1. AgTe2Zn (space group #122): vdW-DF2 DOS near EF (about ±0.2 eV) 0.662 states/eV per atom